According to HSE06 hybrid DFT, Si on C's site near the interface of SiO2 on 4H-SiC(11-20) (6.8 Å into the 4H-SiC from interface 1, at a site bonded to 4 Si) (remark: one site in one model; this method missed its lab check) has an isotropic hyperfine coupling constant A_iso of the 29Si nucleus with the most spin density, charge state +2 of -4.3 MHz.